Calculated properties

cleavage of the MnO2–O bond in gas-phase MnO3
functional: r²SCAN-D4//ωB97X-D3(BJ)
remark: not checked against measurements; the double hybrid and the other functionals disagree
bond dissociation energy D_0: 4.48 eV

cleavage of the NiPr2–H bond in gas-phase HNiPr2, parent molecule: diisopropylamine
functional: ωB97M-V//ωB97X-D3(BJ)
remark: not checked against measurements
bond dissociation energy D_0: 3.97 eV

RhCl2(OH)(g) dissociating to RhCl2(g) and OH(g)
functional: B2GP-PLYP-D3(BJ)//ωB97X-D3(BJ)
remark: not checked against measurements; a ground state's spin is unsure
bond dissociation energy D_0: 2.40 eV

gas-phase dissociation Sc(OMe)2 → Sc(OMe) + OCH3
functional: B2GP-PLYP-D3(BJ)//ωB97X-D3(BJ)
remark: not checked against measurements; spin-contaminated
bond dissociation energy D_0: 4.71 eV